a 3-atom Pt cluster on Si(111), with one H on each top Si atom, lowest form found, including any reaction with the surface
functional: r²SCAN+rVV10
remark: it reacts with the surface, and a lower structure may well be missing
shortest Pt-Pt distance within the cluster: 2.90 Å
shortest distance to a surface Si atom: 2.22 Å
adhesion energy against the free cluster frozen in this shape (positive if bound): 11.99 eV